DFT results

According to RPBE ΔSCF on r²SCAN+rVV10 geometries, a surface Re atom (bonded to 9 Re, and to N of the adsorbate; 0.1 Å above the adsorbate-free surface's top heavy atom; one of 2 alike) beside the adsorbed product of the step SiMe3(NMe2) → SiMe3* + NMe2* on bare Re(0001) (coverage 0.95 per nm²) (remark: its lab check passed, but had no case like this; the product may have lower forms) has a Re 4f7/2 BE (vs. E_F, one-point calibration to experiment) of 40.40 eV and a Re 4f7/2 binding energy shift relative to the substrate peak of -0.03 eV.